DFT results

Q: What does r2SCAN+rVV10 give for a neutral O vacancy (V$_{\mathrm{O}}$) in ReOCl$_4$ (I4, no. 79) (30-atom cell) (remark: doubtful)?
A: The net spin moment of the cell is 7 μB and the largest spin moment on one atom is 0.937 μB.

Task: estimate the r2SCAN result for a neutral Al vacancy (V$_{\mathrm{Al}}$) (8-fold site) in intermetallic Rh$_5$NiAl$_4$ (P4/mmm, no. 123) (40-atom cell) (remark: doubtful).
Answer: net spin moment of the cell 7.532 μB

Task: estimate the vdW-DF-cx result for a neutral O vacancy (Vac$_{\mathrm{O}}$) (site 3 of 4) in MgMnVP$_2$O$_8$F$_2$ (P-1, no. 2) (30-atom cell).
Answer: net spin moment of the cell 12 μB and largest spin moment on one atom 4.189 μB

Task: estimate the r2SCAN+D3(BJ) result for a Se dopant on an As site (Se$_{\mathrm{As}}$) in In$_2$Ga$_2$AsSb$_3$ (P3m1, no. 156) (1 in 4) (remark: doubtful).
Answer: net spin moment of the cell 0.445 μB and largest spin moment on one atom 0.041 μB

Task: estimate the r2SCAN+D3(BJ) result for a neutral I vacancy (next to 1 Mn and 2 Pb) in PbMn2I6 (C2/m) (36-atom cell).
Answer: net spin moment of the cell 41 μB and largest spin moment on one atom 4.650 μB

Q: What does PBEsol give for a Ga dopant on a Fe site (Ga$_{\mathrm{Fe}}$) in L10 FePt (P4/mmm, no. 123) (1 in 16) (remark: doubtful)?
A: The net spin moment of the cell is 48.63 μB.

Task: estimate the optB88-vdW result for a neutral I vacancy (site 4 of 6) in InAlI4 (P21/m) (24-atom cell).
Answer: net spin moment of the cell 1 μB and largest spin moment on one atom 0.577 μB

Q: What does r2SCAN give for H substituting for O (3-fold site) in beta-B2O3 (Cmc21) (1 in 18)?
A: The net spin moment of the cell is 1 μB and the largest spin moment on one atom is 0.102 μB.

Task: estimate the LDA result for neutral interstitial K (K$_{\mathrm{i}}$) in K$_2$ZrF$_6$ (potassium zirconium fluoride) (C2/c, no. 15) (54-atom cell).
Answer: net spin moment of the cell 1 μB and largest spin moment on one atom 0.725 μB

Task: estimate the r2SCAN+rVV10 result for a P dopant on a S site (P$_{\mathrm{S}}$) (site 1 of 3) in Cd$_2$Zn$_4$S$_3$Se$_3$ (P3m1, no. 156) (1 in 12) (remark: doubtful: the moment doesn't fit the electron count, so bands are partly filled on this k-mesh).
Answer: net spin moment of the cell 0.553 μB and largest spin moment on one atom 0.046 μB

Task: estimate the DSH result for a Nb dopant on a Hf site (Nb$_{\mathrm{Hf}}$) in HfZr$_2$SnSe$_8$ (hafnium zirconium tin selenide) (P-3m1, no. 164) (1 in 4) (remark: doubtful).
Answer: net spin moment of the cell 1 μB

Task: estimate the rVV10 result for a neutral Cl-on-N antisite in MnN2Cl2 (C2/m) (35-atom cell) (remark: not the ground state; doubtful: the cell isn't fully relaxed).
Answer: net spin moment of the cell 37 μB and largest spin moment on one atom 4.499 μB